At the r2SCAN level, tetragonal tin(IV) oxide (SnO$_{2}$) (P4$_{2}$/mnm) (rutile-type structure, in tension along [001], other stresses relaxed) shows a distance between the Sn-O neighbours that the load stretches most (at 0% tensile strain) of 2.067 Å, a distance between the Sn-O neighbours that the load stretches most (at 1% tensile strain) of 2.075 Å, a distance between the Sn-O neighbours that the load stretches most (at 2.5% tensile strain) of 2.088 Å, a distance between the Sn-O neighbours that the load stretches most (at 5% tensile strain) of 2.110 Å, a distance between the Sn-O neighbours that the load stretches most (at 7.5% tensile strain) of 2.135 Å and a distance between the Sn-O neighbours that the load stretches most (at 10% tensile strain) of 2.160 Å.